Computed values

Compound & Symmetry & Case & Method & Remark & Formation enthalpy [eV] \\
\hline
In3Zr5 & No. 193 & neutral interstitial Zr (Zr_i), 32-atom cell, Zr-rich & DFT (LDA) & doubtful: it includes the strain energy of another functional's geometry & 0.35 \\
AlZn & No. 129 & neutral Zn-on-Al antisite (Zn_Al), 32-atom cell, Zn-rich & MACE-MPA-0 (machine-learned potential) & - & 0.12 \\
SnGe3C2 & P3m1 & neutral C vacancy (next to 1 Ge and 3 Sn), 24-atom cell, from the pure elements & r2SCAN+D3(BJ) & doubtful: it includes the strain energy of another functional's geometry & -0.36 \\
Pd6ZrLa & No. 123 & neutral Pd-on-Zr antisite (Pd_Zr), 32-atom cell, from the pure elements & PET-OMat-S (machine-learned potential) & - & 3.24 \\
Rh3La4 & No. 220 & neutral Rh-on-La antisite (Rh_La), 28-atom cell, La-rich & DFT-r2SCAN & - & 3.46 \\
NbAg2LiSe4 & No. 111 & neutral missing Nb atom (V_Nb), 32-atom cell, from the pure elements & DFT-PBEsol & doubtful & 5.19 \\
HfAuZn4 & P6/mmm & neutral Zn-on-Hf antisite, 36-atom cell, from the pure elements & DFT-r2SCAN & - & 1.64 \\
CdPb2SeTe2 & No. 156 & neutral missing Te atom (V_Te) (next to 3 Cd and 3 Pb), 24-atom cell, from the pure elements & DFT (LDA) & doubtful: it includes the strain energy of another functional's geometry & 2.05 \\
B6N3P2As & P3m1 & neutral N-on-P antisite (site 2 of 2), 48-atom cell, from the pure elements & SevenNet-0 (machine-learned potential) & - & -1.33 \\
Ru3Ti2Sc & No. 123 & neutral missing Ru atom (V_Ru) (next to 6 Ru and 8 Ti), 54-atom cell, from the pure elements & DFT-HSE06 & doubtful: it includes the strain energy of another functional's geometry & 3.56 \\
Sc4GeSe3 & No. 139 & neutral N interstitial (N_i), 32-atom cell, from the pure elements & mBEEF & doubtful: it includes the strain energy of another functional's geometry & 0.02 \\
BiBa4P & No. 123 & neutral Bi-on-Ba antisite (Bi_Ba), 24-atom cell, from the pure elements & DFT-HSE06 & doubtful: it includes the strain energy of another functional's geometry & 0.03 \\
BaScAuS3 & Cmcm & neutral S vacancy (3-fold site), 36-atom cell, from the pure elements & mBEEF & doubtful: it includes the strain energy of another functional's geometry & 1.42 \\
SnGe4SiN8 & F-43m & neutral Ge-on-N antisite (next to 3 Ge and 1 Si), 28-atom cell, from the pure elements & DFT-HSE06 & doubtful: it includes the strain energy of another functional's geometry & 5.96 \\
Zn3SrSb3 & No. 148 & neutral Zn-on-Sb antisite (Zn_Sb), 28-atom cell, from the pure elements & DFT-PBEsol & doubtful & 1.11 \\
Bi4Pt2Rh & No. 12 & neutral missing Bi atom (V_Bi) (5-fold site), 28-atom cell, from the pure elements & DFT-r2SCAN & - & 2.12 \\
Sn4GeSSe9 & No. 1 & neutral interstitial Se (Se_i), 30-atom cell, from the pure elements & vdW-DF-C09 & doubtful: it includes the strain energy of another functional's geometry & 0.98 \\
CuCsAs & No. 12 & neutral missing As atom (V_As), 36-atom cell, from the pure elements & r2SCAN+SOC & doubtful: it includes the strain energy of another functional's geometry & 1.76 \\
LaMgSb2 & No. 129 & neutral missing Sb atom (V_Sb) (4-fold site), 32-atom cell, from the pure elements & PET-OMat-S (machine-learned potential) & - & 2.31 \\
Au2PtY & No. 119 & neutral Pt-on-Y antisite (Pt_Y), 36-atom cell, from the pure elements & PET-OMat-S (machine-learned potential) & - & 3.11 \\
Pd9ZrSb2 & No. 123 & neutral missing Pd atom (V_Pd) (site 4 of 4), 24-atom cell, from the pure elements & DFT-HSE06 & doubtful: it includes the strain energy of another functional's geometry & 1.83 \\
AlCr7VTa3 & No. 156 & neutral missing Cr atom (Va_Cr) (site 1 of 3), 36-atom cell, from the pure elements & PET-OMat-S (machine-learned potential) & - & 2.64 \\
Al7GaSb8 & No. 8 & neutral Ga-on-Sb antisite (Ga_Sb) (site 3 of 8), 32-atom cell, from the pure elements & OFR2 & doubtful: it includes the strain energy of another functional's geometry & 1.88 \\
Ga2Ta5Si & No. 69 & neutral Ga-on-Si antisite (Ga_Si), 32-atom cell, from the pure elements & AM05 & doubtful: it includes the strain energy of another functional's geometry & 1.07 \\